Q: What does DFT-r2SCAN give for GeSi3 (P-4m2)?
A: The field gradient Vzz (Ge) is -0.026 ×10²¹ V/m², the field gradient's asymmetry (Ge) is 0.00, the quadrupole coupling size (Ge) is 0.123 MHz and the highest NQR line (Ge) is 0.020 MHz.

Q: What does r2SCAN+rVV10 give for Ba2TeBr2F (Ibam)?
A: The field gradient Vzz (Ba) is 6.07 ×10²¹ V/m², the field gradient's asymmetry (Ba) is 0.62, the quadrupole coupling size (Ba) is 34.6 MHz, the highest NQR line (Ba) is 18.4 MHz, the field gradient Vzz (Te) is 78.7 ×10²¹ V/m² and the field gradient's asymmetry (Te) is 0.05.

Task: estimate the DFT-r2SCAN result for Y3CuAl5 (P-62m).
Answer: field gradient Vzz (Y) -5.30 ×10²¹ V/m², field gradient's asymmetry (Y) 0.17, field gradient Vzz (Cu) 0.10 ×10²¹ V/m², field gradient's asymmetry (Cu) 0.00, quadrupole coupling size (Cu) 0.524 MHz and highest NQR line (Cu) 0.262 MHz

Task: estimate the r2SCAN+rVV10 result for CsGdZnTeSe2 (Cmcm).
Answer: field gradient Vzz (Te) -14.2 ×10²¹ V/m², field gradient's asymmetry (Te) 0.88, field gradient Vzz (Se) 16.3 ×10²¹ V/m² and field gradient's asymmetry (Se) 0.10

Q: What does r2SCAN+rVV10 give for (S8)3(AsI3) (R3m)?
A: The field gradient Vzz (As) is -12.0 ×10²¹ V/m², the field gradient's asymmetry (As) is 0.00, the quadrupole coupling size (As) is 89.9 MHz, the highest NQR line (As) is 45.0 MHz, the field gradient Vzz (I) is 86.7 ×10²¹ V/m² and the field gradient's asymmetry (I) is 0.01.

Task: estimate the DFT-r2SCAN result for perovskite cadmium hafnate.
Answer: field gradient Vzz (Cd) -6.58 ×10²¹ V/m², field gradient's asymmetry (Cd) 0.16, field gradient Vzz (Hf) 8.87 ×10²¹ V/m², field gradient's asymmetry (Hf) 0.06, quadrupole coupling size (Hf) 723 MHz and highest NQR line (Hf) 155 MHz

Q: What does DFT-r2SCAN give for TiAl3-type Pd3In (I4/mmm)?
A: The field gradient Vzz (In) is -1.64 ×10²¹ V/m², the field gradient's asymmetry (In) is 0.00, the quadrupole coupling size (In) is 30.6 MHz and the highest NQR line (In) is 5.11 MHz.

Task: estimate the DFT-r2SCAN result for CaCoC (P21/c).
Answer: field gradient Vzz (Ca) -1.71 ×10²¹ V/m², field gradient's asymmetry (Ca) 0.36, quadrupole coupling size (Ca) 1.69 MHz, highest NQR line (Ca) 0.357 MHz, field gradient Vzz (Co) 5.16 ×10²¹ V/m² and field gradient's asymmetry (Co) 0.96

Task: estimate the r2SCAN+rVV10 result for RbNa2GaP2 (Ibam).
Answer: field gradient Vzz (P) 4.81 ×10²¹ V/m² and field gradient's asymmetry (P) 0.80

Task: estimate the DFT-r2SCAN result for FePd6Al (Cmmm).
Answer: field gradient Vzz (Fe) 3.57 ×10²¹ V/m², field gradient's asymmetry (Fe) 0.42, field gradient Vzz (Al) 1.92 ×10²¹ V/m², field gradient's asymmetry (Al) 0.17, quadrupole coupling size (Al) 6.82 MHz and highest NQR line (Al) 2.03 MHz

Task: estimate the r2SCAN+rVV10 result for NbIBr3Cl (P-1).
Answer: field gradient Vzz (Nb) -9.56 ×10²¹ V/m², field gradient's asymmetry (Nb) 0.31, quadrupole coupling size (Nb) 73.9 MHz, highest NQR line (Nb) 12.2 MHz, field gradient Vzz (I) 23.3 ×10²¹ V/m² and field gradient's asymmetry (I) 0.83

Q: What does DFT-r2SCAN give for AgSiF6 (P-1)?
A: The field gradient Vzz (Ag) is -24.1 ×10²¹ V/m², the field gradient's asymmetry (Ag) is 0.08, the field gradient Vzz (Si) is -3.21 ×10²¹ V/m² and the field gradient's asymmetry (Si) is 0.05.